According to DFT-PBEsol, a v_P^{×} center (site 1 of 3) in In4P3Sb (P1, No. 1) (32-atom cell, from the pure elements) has a formation energy of 2.38 eV.
According to TM, a v_Zr^{×} center (site 1 of 2) in Hf4Zr3C7 (R-3m, No. 166) (42-atom cell, from the pure elements) (remark: doubtful: it includes the strain energy of another functional's geometry) has a formation energy of 9.91 eV.